Calculated properties

| Crystal | Case | Theory | m_e* [m0] |
|---|---|---|---|
| Ruddlesden-Popper Ba₂SnO₄ | uniaxial strain ε = +2% along [110] | PBEsol | 0.39 |